Within B3LYP-D4/C-PCM, the intermediate formed when H$_2$O$_2$ oxidizes the Ge-Sn bond of the GeSn model cluster GeH$_2$(OH)-SnH$_3$ in water (3 further explicit waters, etchant at 1 mol/L, multistep oxidation; at this point: adduct) is found to have a Ge–Sn(leaving group) distance of 2.629 Å.